First-principles data

formula & space group & case & method & calculated min. direct gap [eV] \\
\hline
Bi1 S6 Sb3 & Cm, #8 & at 1.5 GPa & HSE06+D3(BJ) & 0.861 \\